Within PET-OMAD-S (machine-learned potential), Zr2Ir2InAl (P-6m2) is found to have a bulk modulus of 161 GPa.
Within r²SCAN, CsLaTe2 (P63/mmc) is found to have a bulk modulus of 26 GPa.